Computed values

Calculations on Ca₄MnF₁₀ [R-3m, no. 166] with r2SCAN+U yield an electric field gradient (EFG) Vzz at manganese nuclei of -1.38 ×10²¹ V/m², a Mn-site field-gradient asymmetry parameter of 0.00, a magnitude of CQ(Mn) of 11.0 MHz and a maximum manganese nuclear quadrupole resonance (NQR) frequency of 3.30 MHz.
Calculations on LaCuAgIn [F-43m, no. 216] with DFT-r2SCAN yield a volume of 21.8 A^3/atom.
With DFT-r2SCAN, we obtain for CaSn₂F₆ [C2/c, no. 15] an electric field gradient (EFG) Vzz at calcium nuclei of -1.38 ×10²¹ V/m², a Ca-site field-gradient asymmetry parameter of 0.76, a magnitude of CQ(Ca) of 1.36 MHz, a maximum calcium nuclear quadrupole resonance (NQR) frequency of 0.274 MHz, an electric field gradient (EFG) Vzz at tin nuclei of -19.0 ×10²¹ V/m² and a Sn-site field-gradient asymmetry parameter of 0.27.
Calculations on Th2CoAu [P21/m] with DFT-r2SCAN yield an interband part of Im ε(ω) at a photon energy of 0.5 eV of 108, an interband part of Im ε(ω) at a photon energy of 0.75 eV of 60, an interband part of Im ε(ω) at a photon energy of 1 eV of 43, an interband part of Im ε(ω) at a photon energy of 1.25 eV of 33, an interband part of Im ε(ω) at a photon energy of 1.5 eV of 28 and an interband part of Im ε(ω) at a photon energy of 2 eV of 24.